DFT results

crystal, space group, system, theory, remark, result, expt.
PbHgTe2, R3m, "sheet, 1 layer", PBE+D3(BJ), -, energy of cleavage 0.36 J/m^2, -
Nb6AsP5, Imm2, -, PET-OMAD-S (machine-learned potential), -, ΔEf -1.04 eV atom⁻¹, -
BiCrS2Br2, Pmm2, "sheet, 2 layers", DFT (LDA), -, average DOS within approximately ±0.2 eV of the Fermi level 0.266 states/eV per atom; spin polarisation of the electronic states near the Fermi level 99.96 %; maximum local spin moment 3.354 μ_B, -
WSeS, P-3m1, "sheet, 1 layer", HSE06@PBE, doubtful, conduction band minimum below the vacuum level 2.90 eV, -
gallium mononitride, -, "(10-10) surface plane, 5.6 Å film", DFT-PBE, -, surface energy 1.40 J/m^2, -
WMoAl10, P312, "Sn on the Al site (site 5 of 5), 1 in 30", rSCAN, -, average DOS within approximately ±0.4 eV of the Fermi level 0.194 states/eV per atom, -
PdNiSi, P31m, "Ge on the Si site (next to 6 Ni and 3 Pd), 1 in 9", DFT (r2SCAN), -, a-axis length 6.086 Å; c 3.526 Å; ⟨d⟩ from the doped site to its 9 NNs 2.411 Å; change in average atomic volume 0.855 %, -
CoNi2S4, I41/amd, "neutral S vacancy, 28-atom cell", DFT-PBEsol, "doubtful: the average over energy may be far from the value at the Fermi level itself, and can even change the other way", average DOS within approximately ±0.4 eV of the Fermi level 0.541 states/eV per atom, -
HfTi2N3, I4/mmm, -, DFT (r2SCAN), -, average DOS within approximately ±0.4 eV of the Fermi level 0.362 states/eV per atom, -
3R-niobium(IV) sulfide, R3m, "sheet, 2 layers", r2SCAN+D3(BJ), -, electron work function 6.27 eV, -
NbW2S6, -, "neutral S vacancy (next to 1 Nb and 2 W) in a sheet, 27-atom cell, from the pure elements", DFT-PBEsol, -, defect formation energy 3.22 eV, -
ThRh2, P63/mmc, "(10-10) surface plane, 12.1 Å film", DFT (r2SCAN), -, calculated energy band gap 0.00 eV, -
chalcopyrite CaGeN2, -, -, DFT-PBEsol, -, calculated minimum vertical band gap 2.762 eV, -
germanium oxide, I41/amd, "(001) surface plane, 13.7 Å film", DFT-PBE, -, surface energy 1.76 J/m^2, -
TiVO4, Cmmm, "Nb on the vanadium site, 1 in 4", DFT-PBEsol, -, average DOS within approximately ±0.4 eV of the Fermi level 0.361 states/eV per atom; spin polarisation of the electronic states near the Fermi level 83.68 %; total spin moment per cell 3.998 μ_B; maximum local spin moment 1.208 μ_B, -
TaNbN2, Imm2, "(010) surface, 7.2 Å film", DFT (LDA), -, average nearest-neighbor distance 2.083 Å; distance between the top and bottom atomic planes of the slab 5.694 Å; shortest interatomic distance 1.965 Å, -
Mo3PtSSe4Te3, Pm, -, rev-vdW-DF2, -, "ρ_calc 7.449 g/cc; average nearest-neighbor distance 2.545 Å; a-axis length 5.827 Å; b-axis length 3.452 Å; c 13.63 Å; ∠(a, c) of the conventional cell 99.28 degrees", -
Ge3Si3N8, C2, "In on the Si site (site 2 of 2), 1 in 6", DFT (LDA), "doubtful: the moment doesn't fit the electron count, so bands are partly filled on this k-mesh", total spin moment per cell 0.892 μ_B; maximum local spin moment 0.091 μ_B, -
ZrNCl, R-3m, "sheet, 2 layers", hybrid DFT (HSE06), -, VBM depth below vacuum 7.29 eV, -
elemental silicon, -, "(001) surface plane, 5.4 Å film, hydrogen-capped", DFT-PBEsol, -, VBM depth below vacuum 5.36 eV, -
MgSnGeSiN4, P1, -, SevenNet-0 (machine-learned potential), -, shear modulus (VRH average) 49.87 GPa; E_Hill 129.5 GPa; highest zone-center phonon frequency of the computed cell 800.0 cm^-1; Poisson's ratio νH in the Hill approximation 0.298; longitudinal sound velocity vl (polycrystalline) 6.011 km s⁻¹; transverse elastic wave velocity in the polycrystal 3.224 km s⁻¹, -
WC-type niobium(III) nitride, P-6m2, "(11-20) surface plane, 8.8 Å film", DFT-PBE, -, electron work function 4.13 eV, NbN (phase not stated): work function = 3.92 eV
LiFeP, P4/nmm, "Cu on the Fe site, 1 in 8", MACE-MPA-0 (machine-learned potential), -, substitutional energy 1.10 eV, -
HfTi2ZrO8, Amm2, -, DFT-PBEsol, -, V/N 10.3 A^3/atom, -